DFT results

According to r2SCAN+rVV10, chalcopyrite CuInS2 in I-42d, No. 122 has a density of 4.81 g/cm³, an E_compound − E_competing phases of -33 meV atom⁻¹ and a cohesive energy of the solid of 3.87 eV per atom. Experiment gives it a density of 4.75 g/cm³ (chalcopyrite). According to r²SCAN, monoclinic Mg2TeO5 in C2/c, No. 15 has a density of 4.80 g/cm³, an E_compound − E_competing phases of 10 meV atom⁻¹ and a cohesive energy of the solid of 4.60 eV per atom. According to r²SCAN, cubic ScTe in Fm-3m, No. 225 has a density of 5.62 g/cm³, a cohesive energy of the solid of 4.40 eV per atom and a density of states at the Fermi level of 0.748 per eV per atom. In the lab, ScTe (hexagonal, P63/mmc) shows a density of 5.65 g/cm³ (298 K). According to r²SCAN, orthorhombic Zr2NbC3 in Immm, No. 71 has a density of 6.96 g/cm³, an E_compound − E_competing phases of 7 meV atom⁻¹, a cohesive energy of the solid of 7.67 eV per atom and a density of states at the Fermi level of 0.25 per eV per atom. According to r2SCAN+rVV10, orthorhombic Sm2Ru3Ge5 in Ibam, No. 72 has a density of 9.08 g/cm³, an E_compound − E_competing phases of -36 meV atom⁻¹ and a density of states at the Fermi level of 0.15 per eV per atom. According to r²SCAN, ZrAuIn in P-62c has a density of 10.95 g/cm³, an E_compound − E_competing phases of 96 meV atom⁻¹, a cohesive energy of the solid of 4.34 eV per atom and a density of states at the Fermi level of 0.57 per eV per atom. According to r2SCAN+rVV10, monoclinic KAg2Te2 in P2_1/m, No. 11 has a density of 6.09 g/cm³, an E_compound − E_competing phases of 33 meV atom⁻¹, a cohesive energy of the solid of 2.91 eV per atom and a density of states at the Fermi level of 0.13 per eV per atom. At the r2SCAN+rVV10 level, Ruddlesden-Popper Sr2ZrO4 shows a density of 5.11 g/cm³, an E_compound − E_competing phases of 39 meV atom⁻¹ and a cohesive energy of the solid of 6.48 eV per atom. At the r2SCAN+rVV10 level, orthorhombic RbLiBr2 in Cmcm, No. 63 shows a density of 3.42 g/cm³, an E_compound − E_competing phases of 1 meV atom⁻¹ and a cohesive energy of the solid of 3.22 eV per atom. At the r²SCAN level, tetragonal ScTaC2 in I4_1/amd, No. 141 shows a density of 8.94 g/cm³, an E_compound − E_competing phases of 19 meV atom⁻¹, a cohesive energy of the solid of 7.61 eV per atom and a density of states at the Fermi level of 0.12 per eV per atom. At the r²SCAN level, AgIn5S8 in F-43m shows a density of 4.84 g/cm³, an E_compound − E_competing phases of -13 meV atom⁻¹ and a cohesive energy of the solid of 3.47 eV per atom. In experiments on Ag0.5In2.5S4 (alloy, spinel, Fd-3m), the density is 4.92 g/cm³ (X-ray density). At the r2SCAN+rVV10 level, orthorhombic FePt5 in Cmmm, No. 65 shows a density of 19.38 g/cm³, an E_compound − E_competing phases of -2 meV atom⁻¹, a cohesive energy of the solid of 6.14 eV per atom and a density of states at the Fermi level of 0.72 per eV per atom.